Computed values

According to r²SCAN+rVV10, Sc2InS (space group P6_3/mmc) has a formation energy of -1.35 eV atom⁻¹.

According to G₀W₀@r²SCAN (with r²SCAN's spin-orbit coupling added), lead tellurite (space group P4_1) has a calculated E_g^dir (G0W0+SOC) of 4.28 eV and a calculated difference between the direct and fundamental band gaps (G0W0+SOC) of 0.24 eV.

At the DFT (r2SCAN) level, a (01-11)-oriented Nb5Sn surface (space group P-3m1) shows a surface energy σ of 2.15 J/m^2.

At the DFT (r2SCAN) level, Zr12Ta8C20N (space group R3m) (no spin) shows a formation energy of -0.79 eV atom⁻¹.